First-principles data

Calculations on the gas-phase reaction InH3(py) → InH3 + pyridine (py: pyridine) with a collision-limit estimate on PBE0-D3(BJ) (remark: not checked against measurements) yield a log10 of an upper bound on the high-pressure rate constant in s⁻¹ (200 °C) of 7.9, a log10 of an upper bound on the high-pressure rate constant in s⁻¹ (300 °C) of 9.5 and a log10 of an upper bound on the high-pressure rate constant in s⁻¹ (400 °C) of 10.5.

With a collision-limit estimate on PBE0-D3(BJ), we obtain for the gas-phase reaction AlMeCl2(NMe3) → AlMeCl2 + NMe3 (remark: not checked against measurements) a log10 of an upper bound on the high-pressure rate constant in s⁻¹ (200 °C) of 2.3, a log10 of an upper bound on the high-pressure rate constant in s⁻¹ (300 °C) of 5.2 and a log10 of an upper bound on the high-pressure rate constant in s⁻¹ (400 °C) of 7.3.

Calculations on the gas-phase reaction GaMe2(SiCl3) → GaMe2 + SiCl3 with a collision-limit estimate on ωB97M(2)//PBE0-D3(BJ) (remark: not checked against measurements) yield a log10 of an upper bound on the high-pressure rate constant in s⁻¹ (200 °C) of -15.1, a log10 of an upper bound on the high-pressure rate constant in s⁻¹ (300 °C) of -9.2 and a log10 of an upper bound on the high-pressure rate constant in s⁻¹ (400 °C) of -5.0.

Calculations on the gas-phase reaction Ru(Me-amd)3 → Ru(Me-amd)2 + Me-amd (Me-amd: N,N'-dimethylacetamidinato) with a collision-limit estimate on ωB97M-V//PBE0-D3(BJ) (remark: not checked against measurements) yield a log10 of an upper bound on the high-pressure rate constant in s⁻¹ (200 °C) of -7.9, a log10 of an upper bound on the high-pressure rate constant in s⁻¹ (300 °C) of -2.7 and a log10 of an upper bound on the high-pressure rate constant in s⁻¹ (400 °C) of 0.9.

Calculations on the gas-phase reaction HfCl3(OSiH3) → HfCl2(OSiH3) + Cl with a collision-limit estimate on PBE0-D3(BJ) (remark: not checked against measurements) yield a log10 of an upper bound on the high-pressure rate constant in s⁻¹ (200 °C) of -38.3, a log10 of an upper bound on the high-pressure rate constant in s⁻¹ (300 °C) of -28.6 and a log10 of an upper bound on the high-pressure rate constant in s⁻¹ (400 °C) of -21.7.

Calculations on the gas-phase reaction Ru(CO)5 → Ru(CO)4 + CO with a collision-limit estimate on r2SCAN-D4//PBE0-D3(BJ) (remark: not checked against measurements) yield a log10 of an upper bound on the high-pressure rate constant in s⁻¹ (200 °C) of 2.5, a log10 of an upper bound on the high-pressure rate constant in s⁻¹ (300 °C) of 5.3 and a log10 of an upper bound on the high-pressure rate constant in s⁻¹ (400 °C) of 7.2.

With a collision-limit estimate on ωB97M(2)//PBE0-D3(BJ), we obtain for the gas-phase reaction Al(GeH3)Cl2 → AlCl2 + GeH3 (remark: not checked against measurements) a log10 of an upper bound on the high-pressure rate constant in s⁻¹ (200 °C) of -14.2, a log10 of an upper bound on the high-pressure rate constant in s⁻¹ (300 °C) of -8.6 and a log10 of an upper bound on the high-pressure rate constant in s⁻¹ (400 °C) of -4.7.

With a collision-limit estimate on r2SCAN-D4//PBE0-D3(BJ), we obtain for the gas-phase reaction [Y(SiH3)3]2 → 2 Y(SiH3)3 (remark: not checked against measurements) a log10 of an upper bound on the high-pressure rate constant in s⁻¹ (200 °C) of -17.8, a log10 of an upper bound on the high-pressure rate constant in s⁻¹ (300 °C) of -10.8 and a log10 of an upper bound on the high-pressure rate constant in s⁻¹ (400 °C) of -6.0.